compound & symmetry & theory & result \\
\hline
LaSbSiO6 & P6322 & r2SCAN & lattice thermal conductivity κ_a at 300 K from r2SCAN BTE calculations 11.71 W m-1 K-1; lattice thermal conductivity along the b axis at 300 K (BTE, r2SCAN) 11.71 W m-1 K-1; κ_ph ∥ c (300 K, BTE, r2SCAN) 10.41 W m-1 K-1; r2SCAN BTE mean free path Λ_50 at 50% thermal conductivity accumulation at 300 K 51.3 nm; mean κ_lat at 300 K with no phonon–isotope scattering (r2SCAN phonon BTE) 11.31 W m-1 K-1; 4-phonon to total scattering rate ratio for heat-carrying modes (phonon BTE, r2SCAN, 300 K) 2.6 % \\
Pt2TiO6 & P-31m, #162 & r2SCAN+rVV10 & lattice thermal conductivity κ_a at 300 K from r2SCAN BTE calculations 17.20 W m-1 K-1; lattice thermal conductivity along the b axis at 300 K (BTE, r2SCAN) 17.20 W m-1 K-1; κ_ph ∥ c (300 K, BTE, r2SCAN) 3.60 W m-1 K-1; r2SCAN BTE mean free path Λ_50 at 50% thermal conductivity accumulation at 300 K 42.6 nm; mean κ_lat at 300 K with no phonon–isotope scattering (r2SCAN phonon BTE) 12.70 W m-1 K-1; highest directional κ_L at 300 K (r2SCAN) 17.20 W m-1 K-1 \\